First-principles data

GGA-PBEsol gives the Ir3Sn4 (10-11) surface (R-3m, #166) (3.6 Å thick layer) a density of electronic states g(E) within roughly 0.2 eV on either side of the Fermi level of 0.685 states/eV per atom.
DD-RSH-CAM predicts that Sb replacing Bi in SrBi2S4 (R-3m, #166) (1 in every 8 substituted) has a computed largest gap near E_F of 1.812 eV and a computed E_LUMO − E_HOMO of 1.812 eV.
GGA-PBEsol gives Mg2Y (I4_1/amd, #141) an elastic modulus C33 of 44.54 GPa, an elastic modulus C44 of 35.51 GPa and a Poisson's ratio from the Hill-averaged bulk and shear moduli of 0.316.
BEEF-vdW gives Ir replacing Sb (5-fold site) in Sb2AsS2 (C2/m, #12) (1 in every 12 substituted) a computed largest gap near E_F of 0.461 eV and a computed E_LUMO − E_HOMO of 0.461 eV.